YScTe3 (P21/m) / HSE06 / theoretical band gap Eg 1.04 eV
CaCe2S2F4 (I4/mmm) / HSE06 / theoretical band gap Eg 2.19 eV